formula & case & functional & remark & result \\
\hline
the reaction CH3C(CH3)NH* → CH3C(CH3)N* + H* on Si-terminated hexagonal MoSi2(10-11) & - & harmonic transition-state theory on optB88-vdW//rev-vdW-DF2 & the same calculation in rev-vdW-DF2 missed its lab check on barriers & log10(k$_{f}$/s⁻¹) at 200 °C 4.1; log10(k$_{f}$/s⁻¹) at 300 °C 6.1; log10(k$_{f}$/s⁻¹) at 400 °C 7.4; log10 of the reverse rate constant in s⁻¹ at 300 °C, per site at unit coverages 1.8; log10 of the reaction probability per incident gas molecule at 300 °C 0.0 \\
the reaction CH2CHC(CCH)CHC* + O* → CHCHC(CCH)CHC* + OH* on Ru(10-15) & - & harmonic transition-state theory on optB88-vdW//rev-vdW-DF2 & the same calculation in rev-vdW-DF2 missed its lab check on barriers & common logarithm of the rate constant of the forward reaction in s⁻¹ per site, at 200 °C and unit coverages -4.7; common logarithm of the rate constant of the forward reaction in s⁻¹ per site, at 300 °C and unit coverages -1.6; common logarithm of the rate constant of the forward reaction in s⁻¹ per site, at 400 °C and unit coverages 0.7; log10 of the reverse rate constant in s⁻¹ at 300 °C, per site at unit coverages 1.2 \\
reaction Pt(CH3C(O)CHC(CH2)O)* → Pt* + CH3C(O)CHC(CH2)O* on Si-terminated PtSi(011) (axes b < a < c) & - & harmonic transition-state theory on RPBE//rev-vdW-DF2 & - & log10(k$_{f}$/s⁻¹) at 200 °C 9.0; log10(k$_{f}$/s⁻¹) at 300 °C 9.6; log10(k$_{f}$/s⁻¹) at 400 °C 10.0; log10 of the reverse rate constant in s⁻¹ at 300 °C, per site at unit coverages 10.7 \\
loss of one H atom from adsorbed SiHF to the W(110) surface, leaving SiF* and H* & - & harmonic transition-state theory on r2SCAN+rVV10//rev-vdW-DF2 & the same calculation in rev-vdW-DF2 missed its lab check on barriers & log10(k$_{f}$/s⁻¹) at 200 °C 13.0; log10(k$_{f}$/s⁻¹) at 300 °C 13.0; log10(k$_{f}$/s⁻¹) at 400 °C 13.0; log10 of the reverse rate constant in s⁻¹ at 300 °C, per site at unit coverages 8.6 \\
reaction Mo((CH3)3CN)2(N(CH3)2)2* → Mo(CH3C(CH2)(CH3)N)((CH3)3CN)(N(CH3)2)2* + H* on Mo(321) precovered with 5.4 Al per nm² & surface cell area 1.67 nm² & harmonic transition-state theory on optB88-vdW//rev-vdW-DF2 & the same calculation in rev-vdW-DF2 missed its lab check on clean surfaces' barriers; may be too fast, as any rise to the separated fragments isn't counted & log10(k$_{f}$/s⁻¹) at 200 °C 8.1; log10(k$_{f}$/s⁻¹) at 300 °C 9.2; log10(k$_{f}$/s⁻¹) at 400 °C 10.0; log10 of the reaction probability per incident gas molecule at 300 °C 0.0 \\
CH$_{2}$CHCHC* dissociation to CHCHCHC* + H* over Si-terminated TiSi(210) (lattice constants b < c < a) & - & harmonic transition-state theory on optB88-vdW//rev-vdW-DF2 & the same calculation in rev-vdW-DF2 missed its lab check on barriers & log10(k$_{f}$/s⁻¹) at 200 °C 4.8; log10(k$_{f}$/s⁻¹) at 300 °C 6.2; log10(k$_{f}$/s⁻¹) at 400 °C 7.2; log10 of the reverse rate constant in s⁻¹ at 300 °C, per site at unit coverages 3.3 \\
surface reaction Ti(N(CH$_{3}$)$_{2}$)2Cl$_{2}$(ads) + AlH(CH$_{3}$)$_{2}$(ads) → Ti(N(CH$_{3}$)$_{2}$)2Cl(ads) + AlH(CH$_{3}$)$_{2}$Cl(ads) on aluminum-terminated γ-TiAl(110) & - & harmonic transition-state theory on RPBE//rev-vdW-DF2 & the saddle is only one stage's, and another may be higher; DFT didn't follow the whole path & common logarithm of the rate constant of the forward reaction in s⁻¹ per site, at 200 °C and unit coverages 5.5; common logarithm of the rate constant of the forward reaction in s⁻¹ per site, at 300 °C and unit coverages 6.9; common logarithm of the rate constant of the forward reaction in s⁻¹ per site, at 400 °C and unit coverages 8.0 \\
the reaction CCHCH2CCCHC* → CHCCCH2CHC* + C* on Ir(111) & - & harmonic transition-state theory on RPBE//rev-vdW-DF2 & - & log10(k$_{f}$/s⁻¹) at 200 °C -1.8; log10(k$_{f}$/s⁻¹) at 300 °C 0.8; log10(k$_{f}$/s⁻¹) at 400 °C 2.7; log10 of the reverse rate constant in s⁻¹ at 300 °C, per site at unit coverages 1.4 \\
reaction Al(C2H5)(acac)* → Al(acac)* + C2H5* on Al/Ni-terminated NiAl(110) & acac: acetylacetonate & harmonic transition-state theory on rev-vdW-DF2 & this method missed its lab check on barriers & log10(k$_{f}$/s⁻¹) at 200 °C 3.5; log10(k$_{f}$/s⁻¹) at 300 °C 5.0; log10(k$_{f}$/s⁻¹) at 400 °C 6.1; log10 of the reverse rate constant in s⁻¹ at 300 °C, per site at unit coverages 10.1 \\
the reaction Co(acac)3* → Co(CH3C(O)CHC(CH2)O)(acac)2* + H* on Al/Co-terminated CoAl(110) & acac: acetylacetonate & harmonic transition-state theory on optB88-vdW//rev-vdW-DF2 & the same calculation in rev-vdW-DF2 missed its lab check on barriers & log10(k$_{f}$/s⁻¹) at 200 °C 11.1; log10(k$_{f}$/s⁻¹) at 300 °C 11.4; log10(k$_{f}$/s⁻¹) at 400 °C 11.5; log10 of the reaction probability per incident gas molecule at 300 °C 0.0 \\
the reaction Rh(C2H5)F* → Rh(C2H5)* + F* on Al/Rh-terminated RhAl(110) & - & harmonic transition-state theory on r2SCAN+rVV10//rev-vdW-DF2 & the same calculation in rev-vdW-DF2 missed its lab check on barriers & log10(k$_{f}$/s⁻¹) at 200 °C 11.7; log10(k$_{f}$/s⁻¹) at 300 °C 11.9; log10(k$_{f}$/s⁻¹) at 400 °C 12.0; log10 of the reverse rate constant in s⁻¹ at 300 °C, per site at unit coverages 8.2 \\
the reaction Ti(NH)F4* → Ti(HF)NF3* on N/Ti-terminated TiN(100) & - & harmonic transition-state theory on optB88-vdW//rev-vdW-DF2 & the same calculation in rev-vdW-DF2 missed its lab check on barriers & log10(k$_{f}$/s⁻¹) at 200 °C -7.0; log10(k$_{f}$/s⁻¹) at 300 °C -3.4; log10(k$_{f}$/s⁻¹) at 400 °C -1.0; log₁₀ of the backward rate constant k$_{b}$ (s⁻¹) at 300 °C 11.3 \\
the reaction Cu(acac)2* → Cu(acac)* + acac* on Al-terminated θ-CuAl2(001) & acac: acetylacetonate & harmonic transition-state theory on RPBE//rev-vdW-DF2 & a bond is so stretched that an adsorbate may be little more than its pieces; the saddle has no imaginary mode on a rigid slab; the surface itself rearranges; it probably has a faster way to split & log10(k$_{f}$/s⁻¹) at 200 °C 11.0; log10(k$_{f}$/s⁻¹) at 300 °C 11.2; log10(k$_{f}$/s⁻¹) at 400 °C 11.4 \\
loss of one H atom from adsorbed CNH to the Ni(111) surface, leaving CN* and H* & - & harmonic transition-state theory on rev-vdW-DF2 & this method missed its lab check on barriers & log10(k$_{f}$/s⁻¹) at 200 °C 3.1; log10(k$_{f}$/s⁻¹) at 300 °C 4.8; log10(k$_{f}$/s⁻¹) at 400 °C 6.0; log10 of the reverse rate constant in s⁻¹ at 300 °C, per site at unit coverages 5.1 \\
splitting of chemisorbed CH$_{2}$OH into adsorbed CHOH and a hydrogen adatom on Al-terminated Al$_{3}$Ta(110) & - & harmonic transition-state theory on RPBE//rev-vdW-DF2 & - & log10(k$_{f}$/s⁻¹) at 200 °C -4.8; log10(k$_{f}$/s⁻¹) at 300 °C -1.8; log10(k$_{f}$/s⁻¹) at 400 °C 0.4; log10 of the reverse rate constant in s⁻¹ at 300 °C, per site at unit coverages 8.6 \\
the reaction Al(EtCp)Cl2* → AlCl2* + (EtCp)* on Al/Ir-terminated IrAl(110) & - & harmonic transition-state theory on optB88-vdW//rev-vdW-DF2 & the same calculation in rev-vdW-DF2 missed its lab check on barriers & log10(k$_{f}$/s⁻¹) at 200 °C 8.0; log10(k$_{f}$/s⁻¹) at 300 °C 9.1; log10(k$_{f}$/s⁻¹) at 400 °C 9.8; log10 of the reverse rate constant in s⁻¹ at 300 °C, per site at unit coverages 6.8; log10 of the reaction probability per incident gas molecule at 300 °C 0.0 \\